[r²SCAN] Ge2 Sc1(1 3 0) surface (Cmcm): surface energy per unit area = 1.07 J/m2
[r²SCAN+rVV10] Co3 Te8(01-12) surface (R-3): surface energy per unit area = 0.67 J/m2
[r²SCAN] Ti5In4Al (P4/mmm), (110) surface: surface energy per unit area = 1.28 J/m2
[r²SCAN] perovskite CaMnO3(1 2 1) surface (Pnma): surface energy per unit area = 1.33 J/m2
[r²SCAN+rVV10] Mo1 N4 Zn3(0 1 0) surface (Pmn21): surface energy per unit area = 1.18 J/m2
[r²SCAN] Ba1 Ga1 La1 O4(0 1 0) surface (Cmc21): surface energy per unit area = 0.61 J/m2
[r²SCAN] Sc5SbTe4 (I4/m), (100) surface (remark: perhaps lowered by a distortion): surface energy per unit area = 0.53 J/m2
[r²SCAN+U] tetragonal Sr2NiWO6(1 0 0) surface: surface energy per unit area = 1.16 J/m2